Crystal, Space group, Case, Functional, Remark, Result, measured
LaPdZnGe2, I-4m2, -, r²SCAN, -, formation energy from the elements -0.77 eV per atom, -
YIrSi, Pnma, "hafnium substituting for yttrium, 12.5% Hf", r2SCAN+SOC, -, "near-Fermi-level density of states (DOS, window half-width ≈ 0.4 eV) 0.368 states/eV per atom", -
Hg2Sb12Se7Te14, P1, close pair, HSE06+D3(BJ), -, calculated largest Eg near the Fermi energy 0.616 eV, -
6R-TaSe2, R3m, "I substituting for Se (site 3 of 4), 1 in 16", rVV10, -, substitutional energy -0.06 eV, -
Sc10Ga3Bi3, P-62m, -, r²SCAN, -, unit-cell edge length a 8.287 Å; unit-cell edge length c 6.086 Å, -
Y2Pt2Sn, P4/mbm, "(100) surface, 3.8 Å film", r²SCAN, doubtful, "near-Fermi-level density of states (DOS, window half-width ≈ 0.2 eV) 0.492 states/eV per atom", -
Zr2Ni2Sb, P4/mbm, -, GGA-PBEsol, -, elastic stiffness constant C33 185.5 GPa; elastic stiffness constant C44 67.66 GPa; νH 0.325; longitudinal sound velocity vl (polycrystalline) 5.223 km/s; polycrystalline transverse sound velocity 2.660 km/s; Debye temperature from elastic constants 346.8 K, -
anorpiment (diarsenic trisulfide), -, -, DFT-LDA, -, calculated largest Eg near the Fermi energy 1.628 eV; calculated HOMO-LUMO energy gap ΔEHL 1.628 eV, As2S3 (amorphous): optical gap = 2.4 eV (optical absorption and photoconductivity)
Mn3Fe4, I4/mmm, -, MEAM (force field), -, B0 151 GPa, -
Ga7As4Sb3, Cm, "neutral gallium vacancy (site 3 of 7), 28-atom cell, from the pure elements", r2SCAN-L, doubtful: it includes the strain energy of another functional's geometry, defect formation enthalpy ΔHf 2.68 eV, -
CaMnF6, P312, "bismuth substituting for calcium, 1 in 6", vdW-DF, -, total spin moment ms of the cell 19 Bohr magnetons; largest on-site spin moment 2.819 Bohr magnetons, -
Rb2In2As2O, C2/m, -, BEEF-vdW, doubtful, hole effective mass mh* harmonically averaged over directions 0.422 mₑ, -
GaB2As2Sb, Imm2, "(100) surface, 3.5 Å film", r²SCAN, -, E_vac − E_CBM 3.73 eV, -
Cs2SiH6, Fm-3m, -, HLE17, -, calculated largest Eg near the Fermi energy 4.211 eV; calculated HOMO-LUMO energy gap ΔEHL 4.211 eV, -
Sc3AsTe2, C2/c, -, PET-OMAD-S (machine-learned potential), -, B0 74 GPa, -
WSnS4, Pmmn, "atomically thin sheet, 1 layer", r2SCAN+rVV10+SOC, -, cleaving energy 0.35 J m⁻², -